## Hf3InN (Pm-3m)
r²SCAN results
E_f: -0.8 eV/atom

## C2H5N3O3 (Cc), at p = 2 GPa
HSE06+D3(BJ) results
calculated E_gap: 4.6 eV

## Hf2NiSi2 (C2/m), +2.4% (001) biaxial strain, out-of-plane dimension fixed
GGA-PBEsol results
electronic DOS in a window of about ±0.2 eV centered on the Fermi energy: 0.544 states/eV per atom
E(ε) − E(0): 20.80 meV atom⁻¹
direction-averaged in-plane stress σip (positive for tension): 8.596 GPa

## InNiGaF6 (P312)
PET-OMat-S (machine-learned potential) results
softest optical mode frequency at q = 0 (negative if unstable): 56.64 1/cm

## PtZn7 (Fm-3m), biaxial ε∥ = +1.5%, (110) plane
WC results
remark: doubtful: the k-mesh, or the interpolation on it, may be too coarse
average volume per atom: 14 A^3/atom

## Pb6CdSe7 (I4/mmm)
r²SCAN results
E_f: -0.7 eV/atom

## CrMoO3 (R-3c)
SCAN results
electronic DOS in a window of about ±0.2 eV centered on the Fermi energy: 0.780 states/eV per atom
spin polarization near EF: 10.49 %
max. atomic spin moment ms: 3.585 μB

## SnPbAs2 (R3m)
r²SCAN+rVV10 results
remark: without LO-TO splitting
ω_max(Γ): 159 1/cm

## Pu3Ga (P4mm)
rMS-RPBEl results
electronic DOS in a window of about ±0.4 eV centered on the Fermi energy: 2.451 states/eV per atom
max. atomic spin moment ms: 3.988 μB

## Ti4Ag3AuCd8 (I4/mmm)
MACE-MPA-0 (machine-learned potential) results
single-crystal elastic constant C44: 48.06 GPa
Poisson's ratio νH in the Hill approximation: 0.325
longitudinal acoustic velocity (polycrystalline average): 3.590 km/s
aggregate shear-wave velocity VS: 1.827 km/s
θD^el: 227.3 K

## NbNi (Pmma), ε_[001] = -1.2%, uniaxial
r²SCAN results
unit-cell parameter a: 4.389 Å
b-axis lattice constant: 2.710 Å
c lattice constant: 4.706 Å
mass density: 8.995 g/cm3
average distance from each atom to its closest neighbor: 2.605 Å
shortest Ni–neighbor distance in the first coordination shell: 2.605 Å

## MoIr2Co (Amm2)
MS-B86bl results
E_f: -0.3 eV/atom